DFT results

ordered LaNi2In0.5Ga1.5 (P-4m2, no. 115), neutral Ni on the Ga site (Ni_Ga) (4-fold site), relative to the pure elements, supercell of 30 atoms / GGA-PBEsol / formation energy 1.22 eV
CaCr2Se4 (P2/m, no. 10) / r²SCAN / largest spin moment on one atom 3.091 μB
(100)-oriented LaAu2GaSn surface (P4/nmm, no. 129), 4.5-Å-thick slab / optB88-vdW / density of states within about 0.2 eV of the Fermi level 0.705 states/eV per atom
(100)-oriented NbPd4 surface (I4/m, no. 87), 12.5-Å-thick slab / GGA-PBEsol / density of states within about 0.2 eV of the Fermi level 0.663 states/eV per atom
(110)-oriented ordered GaP0.5Sb0.5 surface (I-42d, no. 122), 16.3-Å-thick slab / PBEsol+D3(BJ) / electron affinity 3.99 eV
TaNb2AlB8 (P6/mmm), C substituting for B (site 2 of 2), 1 in 32 / HSE / density of states within about 0.4 eV of the Fermi level 0.225 states/eV per atom
Ba2LaTaO6 (R-3) / vdW-DF-cx / calculated widest gap near the Fermi level 3.715 eV / calculated gap between filled and empty levels 3.715 eV
LaZrSbO6 (P312), (11-20) surface, 10.8 Å film / HSE12s / calculated band gap 4.79 eV